First-principles data

HSE06+D3(BJ) predicts that a neutral S antisite on the Sn site (site 1 of 4) in trigonal Sn4S3Se2Te3 (P3m1) (calculated in a cell of 36 atoms) has an electronic DOS in a window of about ±0.4 eV centered on the Fermi energy of 0.120 states/eV per atom. r2SCAN predicts that Fe substituting for V (next to 4 Mo, 4 Pd and 6 V) in V3Mo2Pd (P4/mmm) (1 in 12) has an electronic DOS in a window of about ±0.4 eV centered on the Fermi energy of 0.831 states/eV per atom and a largest atomic spin magnetic moment of 3.059 μ_B.